formula, symmetry, case, method, remark, result
amorphous Ir48Ta12N40, -, melt-quenched, DFT-PBEsol, "some light atoms bonded to each other; its elements have begun to separate, so it may depend on the cell's size; not fully relaxed; a learned potential made the glass", N(EF) 0.56 states/(eV atom)
α-quartz SiO2(0001) with 9.7 geminal silanols per nm², -, "one impact of a neutral 50 eV Ar atom, incident along the normal, aimed at a point 0.1 Å from the highest Si atom, on a line that passes 1.36 Å from O at the top and 1.42 Å from O 0.2 Å below the top, slab at 0 K", r²SCAN molecular dynamics, "not checked against measurements; one trajectory, not a mean", "number of slab bonds broken and not re-formed between the remaining atoms after relaxation 1; newly formed bond count in the slab among the atoms that remain, after relaxation 2"
"thermal ALD of Ir on Ir(111) from Ir(hfac)(CO)2, then H2O2", -, "doses: 10 Pa for 2 s then 100 Pa for 10 s, with 5 s purges, hfac: hexafluoroacetylacetonate", a mean-field microkinetic model on optB88-vdW//rev-vdW-DF2 (worse than guessing on published processes), "this model missed its lab check; the model has no sink for the precursor's carbon, so any that stays limits growth; no growth of Ir, with solid C favoured; that may be false, as this functional puts deposition too far uphill", net Ir GPC at 100 °C 0.00 atoms/nm²
"amorphous multicomponent oxide with In, Ga and Zn cations in a mole ratio of 1:4:1", -, "O atom (bonded to 1 In, 1 Ga and 1 Zn at 1.80 to 2.16 Å), pristine, quenched model 6", r²SCAN with semicore states, such values missed their lab check; a learned potential made the glass, ¹⁷O quadrupole coupling C_Q (eQV_zz/h) 4.55 MHz
4H-SiC(0001) with a monolayer of H (one on each outermost Si atom), -, "etch step (*C)3Si• + NF3(g) → (*C)3SiF + NF2(g) (the dangling bond taking F from NF3), in-plane cell area of 0.98 nm²", r²SCAN+rVV10, this method missed its lab check on barriers; on the hexagonally stacked one of this polytype's two terraces; semilocal DFT tends to lower or remove radicals' barriers, "activation energy from the adsorbed state 0.09 eV; ETS (relative to separated reactants) -0.06 eV; ΔE‡_rev (from an intermediate) 4.15 eV; overall energy barrier (largest increase from any state to a subsequent one, including desorption) 0.14 eV"
fluorine atom adsorbed on the Sc termination of ScSi(010), -, "axes c < a < b, the most weakly bound atom of an adsorbed layer of 5.2 F atoms/nm² (3 per cell), with the others left on the surface, most stable site", rev-vdW-DF2, -, "lowest of the three vibrational frequencies of F (host atoms fixed) 44 cm^-1; middle of the three vibrational frequencies of F (host atoms fixed) 69 cm^-1; F local vibrational mode (LVM) frequency, highest of three, host frozen 535 cm^-1"
bare Mo(110), -, "band of the rock of CH2 bonded to C and three Mo (one mode per cell) at the reacting site after the step Et* → CH2=CH2* + H* (earlier: Et is adsorbed alone), 1.1 nm² cell", r²SCAN+rVV10, such values missed their lab check in r2SCAN+rVV10; the product may have lower forms, harmonic wavenumber 667 cm^-1; harmonic wavenumber after deuteration (H → D) 506 cm^-1
2H-MoTe2 (P63/mmc) with Ti on 4.17% of the Mo sites (5.4×10²⁰ cm⁻³), -, "bulk layered crystal, periodic array of neutral dopants, at the undoped r2SCAN+rVV10 lattice, site symmetry mm2, no spin-orbit coupling", TASK on r²SCAN+rVV10 geometries, "not checked against measurements; another form is close in energy, and other methods may prefer it", Ec(K) − E_CBM in the undoped host 0.027 eV; change on doping of the K conduction-band valley energy relative to EC 0.025 eV; energy separation of the K valence valley below the VBM in the pristine host 0.038 eV; change on doping in the depth of the valence valley at K below the valence band edge -0.033 eV
clean InAs(111)B-2×2, -, "reaction Al(CH3)3(g) → Al(CH3)2* + CH3* (dissociative adsorption) at two atoms of one trimer (bare As and bare As), 1.92 nm² cell", rev-vdW-DF2//r²SCAN+rVV10, not checked against measurements, "energy of adsorption before reaction, with negative values for bound states -0.60 eV; energy change from the separated reactants to the product, at the best site located -0.77 eV"
"amorphous multicomponent oxide with In, Ga and Zn cations in a mole ratio of 4:1:1", -, "Ga atom (bonded to 5 O; 2.47 Å from the defect) at an O vacancy holding two H (charge 0; as two H on metals; the missing O was bonded to 3 In and 1 Zn; nearest metals In at 2.2 Å, Zn at 2.2 Å, In at 2.3 Å, In at 2.5 Å and Ga at 3.2 Å)", LAK on r²SCAN geometries, such values missed their lab check; a learned potential made the glass, NQCC C_Q for Ga-71 20.3 MHz
tetragonal (P42/nmc) HfO2 with Sr on 6.25% of the cation sites and W on 6.25% of the cation sites, -, "stress-free, one quasi-random Hf28Sr2W2O64 cell", DFT-HSE06, "not checked against measurements; the tetragonal cell is distorted, and is tetragonal only on average", calculated E_gap (counting any defect levels) 4.35 eV
hexagonal La2O3, P-3m1, "Al on La's site next to interstitial H, charge +1, C1 but nearly Cs symmetry, local vibrational mode: the 3rd highest of 7, shared by the defect's Al and H", DFT-r2SCAN, "its lab check passed, but had no case like this", deuterium isotopic shift Δν in the harmonic approximation (D substituted for the defect H) -17.2 cm^-1; H/D wavenumber ratio in the harmonic approximation on deuteration of the defect 1.025; harmonic isotopic shift on replacing ¹⁶O with ¹⁸O at a site 1.79 Å from the defect's Al -5.9 cm^-1
"initially bare W(110), after adding 14.2 F per nm²", -, "one impact of a neutral 25 eV Ar atom, incident along the normal, aimed at a point 0.1 Å from the highest atom, which is F, on a line that passes 0.08 Å from F 1.6 Å above the top and 1.37 Å from W at the top, slab at 0 K, depths below the host's highest atom, negative above it", r²SCAN molecular dynamics, "one trajectory, not a mean", projectile KE after 1.2 fs 25.01 eV; projectile KE after 7.1 fs 24.86 eV; projectile KE after 13 fs 22.92 eV; projectile KE after 20.5 fs 10.17 eV; projectile KE after 21.8 fs 7.47 eV; projectile KE after 48.7 fs 0.57 eV
"amorphous multicomponent oxide with In, Ga and Zn cations in a mole ratio of 3:1:1", -, "O atom (bonded to 1 In, 1 Ga and 1 Zn; 2.37 Å from the defect) at an O vacancy (charge 0; the missing O was bonded to 1 In and 2 Ga; nearest metals In at 1.4 Å, Ga at 1.8 Å, Ga at 2.3 Å, In at 3.5 Å and In at 3.5 Å)", HSE06 on r²SCAN geometries, "such values missed their lab check; a learned potential made the glass; it may ionize in a larger cell; the sign means little, as η is near 1", ¹⁷O quadrupole coupling C_Q (eQV_zz/h) 3.26 MHz
amorphous SiBCN with 8 at.% H (Si28B24N54C8H10 model), -, "reaction Si-N + HBr → Si-Br + H-N of one molecule with one Si-N bond, at one 1.66 Å bond picked as typical, with the attacked Si bonded to 3 N and 1 C, and the leaving N to 1 B and 1 Si at an angle of 144° to the bond", r²SCAN on r²SCAN+rVV10 geometries, the same calculation in r2SCAN+rVV10 missed its lab check on reaction energies; the glass is a bond-switching model; other bonds change too; this glass's gap and easiest reactions may be those of defects; the molecule splits at another bond first; the attacked bond doesn't fully break, reaction energy relative to the gas-phase molecule and the pristine glass (negative = exothermic) 2.98 eV
protonolysis reaction GaH(C2H5)2(g) + H2(g) → GaH2(C2H5)(g) + C2H6(g), -, -, transition-state theory with Eckart tunneling on ωB97M-V//ωB97X-D3(BJ), this method missed its lab check on rates, log₁₀ of the second-order rate constant (cm³ molecule⁻¹ s⁻¹) in the infinite-pressure limit at 100 °C -29.8; log₁₀ of the second-order rate constant (cm³ molecule⁻¹ s⁻¹) in the infinite-pressure limit at 200 °C -26.2; log₁₀ of the second-order rate constant (cm³ molecule⁻¹ s⁻¹) in the infinite-pressure limit at 300 °C -23.9; log₁₀ of the second-order rate constant (cm³ molecule⁻¹ s⁻¹) in the infinite-pressure limit at 400 °C -22.1
regular Ge-Ge bond with added NH near the interface of nitrided GeO2 on Ge(001), -, distance from interface 2 into the Ge: 1.1 Å, DFT-r2SCAN, one site in one model; a lower structure may be missing; the defect moves or rebonds away from this site; not checked against measurements, "passivation reaction energy (negative if exothermic) exchanging atoms with N2 molecules and H2 molecules at a Fermi level at mid-gap of Ge -0.13 eV; reaction energy for defect + NH3 → passivated defect + H2 (negative if exothermic), Fermi level at midgap of Ge 0.86 eV"
reaction Ni(Me-amd)2* → Ni(CH3NC(CH3)NCH2)(Me-amd)* + H* on Ni/Si-terminated NiSi(010) (axes b < a < c), -, "Me-amd: N,N'-dimethylacetamidinate", r²SCAN+rVV10//rev-vdW-DF2, this method puts whole depositions too far uphill; the surface itself rearranges, "reaction energy relative to isolated adsorbed species, without coadsorbate interactions -0.44 eV"
"H-adsorbed Co(0001) (θ = 1.6 H/nm², initially adsorbate-free surface)", -, "removal of one surface atom as Co(g), cell area 0.63 nm²", rev-vdW-DF2//r²SCAN+rVV10, not checked against measurements; an upper bound, "ΔE_rem (minimum over sites found, any ligands supplied by the surface) 6.41 eV"
amorphous oxide of In and Ga in the atomic ratio 2:1, -, "Ga atom (with a share of the trapped electrons; neighbours O at 1.89, 1.91, 2.08 and 2.08 Å; nearest metal In at 2.66 Å; 1.85 Å from the defect) at an O vacancy (charge 0; the missing O was bonded to 1 In and 2 Ga; nearest metals In at 1.8 Å, Ga at 1.8 Å, Ga at 2.7 Å, Ga at 3.0 Å and In at 3.6 Å)", HSE06 ΔSCF on r²SCAN geometries, not checked against measurements; a learned potential made the glass; the structure isn't a minimum in HSE06; it may ionize in a larger cell, Ga 2p XPS binding energy shift vs. the mean over Ga atoms in the defect-free film -0.63 eV
the gas-phase protolysis MoH2(EtCp)2 + HCOOH → MoH(EtCp)2(HCOO) + H2, -, -, r²SCAN-D4//ωB97X-D3(BJ), the same calculation in ωB97M-V missed its lab check on transition metals' reaction enthalpies, ΔHr(T = 298 K) -35.0 kJ mol⁻¹
Zn_4 on clean rutile TiO2(110), -, before reaction with the surface, rev-vdW-DF2, the same calculation in r2SCAN+rVV10 missed its lab check; depends on the slab's thickness; the flat form isn't level, E(heaped or upright) − E(flat-lying) 0.33 eV
reaction Cu(Me-amd)* → Cu(CH3NC(CH3)NCH2)* + H* on Al-terminated θ-CuAl2(001) precovered with 21.9 Cu per nm², -, "1.46 nm² cell, Me-amd: N,N'-dimethylacetamidinate", harmonic transition-state theory on rev-vdW-DF2, "this method missed its lab check on clean surfaces' barriers; the surface itself rearranges; the layer rearranges into a lower form than its reference; an adsorbed state may be short-lived; the layer has a lower arrangement that the search missed; counts from the reactant's rearranged layer; the top may be too high, as its layer is in a higher form than the reactant's; the layer is metastable; may be too fast, as any rise to the separated fragments isn't counted", decadic logarithm of the forward rate coefficient in s⁻¹ at 200 °C -0.9; decadic logarithm of the forward rate coefficient in s⁻¹ at 300 °C 1.4; decadic logarithm of the forward rate coefficient in s⁻¹ at 400 °C 3.1
zinc-blende ZnSe, F-43m, "Al on Zn's site next to Li on Zn's site, charge 0, Cs symmetry, local vibrational mode: the 2nd highest of 6", RPBE at r²SCAN's lattice, -, "harmonic mode frequency ω (64-site supercell, Brillouin zone sampled at one point) 426 cm^-1"
cubic diamond (C), -, "substitutional W impurity (WC), charge +1, spin 1/2, about D2d symmetry, nucleus: W with 12 C at 1.86 to 2.60 Å, part of the defect and with the most spin", PBEsol on HSE06 geometries, -, site spin magnetisation (Voronoi-cell integration) 0.647 electrons
protonolysis reaction Mo(CH3O)Cl3(g) + CH3OH(g) → Mo(CH3O)2Cl2(g) + HCl(g), -, -, ωB97X-D3(BJ), -, reacting Mo-Cl bond length in reactant 1 2.25 Å; Mayer's bond order for the reacting molybdenum-chlorine bond in the first-listed reactant 1.05; Hirshfeld partial charge on the Mo atom of the first reactant 0.68 e; separation between the H and O atoms of the second reactant's reacting bond 0.96 Å; MBO(H–O) for the reacting bond in the second reactant 0.98
ferroelectric orthorhombic HfO2, -, "substitutional Ti on the Hf site (TiHf), charge +2, spin 1, about C1 symmetry, nucleus: O with 1 Ti at 2.07 Å, 2 Hf at 2.14 to 2.31 Å and 1 O at 2.24 Å, 2.62 Å from the atom with the most spin", PBEsol on HSE06 geometries, "a lower, rearranged state exists; the electron may be partly the host's own", isotropic hyperfine interaction with the oxygen-17 nucleus -20.7 MHz; anisotropic ¹⁷O hyperfine coupling constant b (A∥ = a + 2b) -31.4 MHz; e²qQ/h for ¹⁷O -5.08 MHz; site spin magnetisation (Voronoi-cell integration) 0.470 electrons
a shorted capacitor of wurtzite AlN (0001) between Pt(111) electrodes, -, "8 cation planes thick, fcc Pt strained to fit the film, abrupt single-domain model, with 1/3 N added for each outermost cation at its top interface, polarized away from the top interface, at the interface that the polarization points away from", r²SCAN+rVV10, not checked against measurements; an electrode reconstructed, area-normalised count of contacts from film nitrogen to electrode platinum 20.0 per nm²; d_min(N_film–Pt_electrode) 2.00 Å; mean contact distance d(N_film–Pt_electrode) 2.09 Å; area-normalised count of contacts from film aluminum to electrode platinum 4.0 per nm²; d_min(Al_film–Pt_electrode) 2.85 Å; mean contact distance d(Al_film–Pt_electrode) 2.85 Å
zinc adatom on copper (110), -, -, transition-state theory on r²SCAN+rVV10, this method missed its lab check on barriers, hopping rate per path in the easiest direction at 25 °C 1.1e+08 s⁻¹; hopping rate per path in the easiest direction at 100 °C 7.9e+08 s⁻¹; hopping rate per path in the easiest direction at 250 °C 7.7e+09 s⁻¹; hopping rate per path in the easiest direction at 400 °C 2.7e+10 s⁻¹
amorphous Ga-Zn oxide (Ga:Zn = 1:1), -, "O atom (bonded to 3 Ga; 3.77 Å from the defect) at interstitial H (charge -1; as a hydroxyl; nearest metals Zn at 2.2 Å, Ga at 2.5 Å, Zn at 2.5 Å, Zn at 2.7 Å and Ga at 3.0 Å)", HSE06 on r²SCAN geometries, such values missed their lab check; a learned potential made the glass; metals trap two of the electrons, ¹⁷O quadrupole coupling C_Q (eQV_zz/h) 6.33 MHz
HfO2/Si(001) interface, -, "O vacancy (charge +2; 2.7 Å into the amorphous HfO2 from the interface; nearest its centre are O at 1.0 Å, Hf at 2.2 Å and Hf at 2.3 Å) in a stack", PBEsol on HSE06 geometries, atoms' shifts narrowly missed their lab check; one small model of the interface; includes a wider rearrangement of the stack; atoms move off their sites, defect-induced initial-state ΔEB(O 1s) for one atom at a distance of 3.2 Å from the defect center 0.35 eV; defect-induced initial-state ΔEB(Hf 4f) for one atom at a distance of 3.4 Å from the defect center 0.49 eV; defect-induced initial-state ΔEB(O 1s) for one atom at a distance of 3.5 Å from the defect center 0.03 eV; defect-induced initial-state ΔEB(Si 2p) for one atom at a distance of 3.5 Å from the defect center 0.22 eV; defect-induced initial-state ΔEB(O 1s) for one atom at a distance of 3.7 Å from the defect center 0.19 eV
"In and La co-doped wurtzite AlN (8.33% and 8.33% of cation sites, respectively)", -, "σ = 0, Al40In4La4N48 SQS (one configuration), lowest path found for P reversal of 48 f.u., no constraint on the path", DFT-r2SCAN, not checked against measurements, activation barrier for ferroelectric switching 63.1 meV per formula unit